Simulation summary

PET-OMat-S (machine-learned potential) predicts that Hg3ZnSe2Te2 (R3m) has an elastic tensor component C44 of 12.58 GPa, a Poisson's ratio ν_H in the Hill approximation of 0.339, a longitudinal sound speed in the polycrystalline material of 2.840 km/s, a polycrystalline shear wave velocity of 1.403 km/s and a Debye temperature Θ_D from the average sound velocity of 147.7 K. MACE-MPA-0 (machine-learned potential) predicts that V7Ni intermetallic (I4/mmm, No. 139) has an elastic tensor component C44 of 47.63 GPa, a Poisson's ratio ν_H in the Hill approximation of 0.380, a longitudinal sound speed in the polycrystalline material of 6.331 km/s, a polycrystalline shear wave velocity of 2.783 km/s and a Debye temperature Θ_D from the average sound velocity of 397.4 K. SevenNet-0 (machine-learned potential) gives MgHf4N2Te (P-6m2, No. 187) an elastic tensor component C44 of 35.72 GPa, a Poisson's ratio ν_H in the Hill approximation of 0.354, a longitudinal sound speed in the polycrystalline material of 4.079 km/s, a polycrystalline shear wave velocity of 1.936 km/s and a Debye temperature Θ_D from the average sound velocity of 251.2 K. SevenNet-0 (machine-learned potential) gives Al4B2As5Sb (P3m1, No. 156) an elastic tensor component C44 of 23.14 GPa, a Poisson's ratio ν_H in the Hill approximation of 0.321, an empirical Vickers hardness estimate of 4.238 GPa, a longitudinal sound speed in the polycrystalline material of 5.064 km/s, a polycrystalline shear wave velocity of 2.601 km/s and a Debye temperature Θ_D from the average sound velocity of 314.9 K.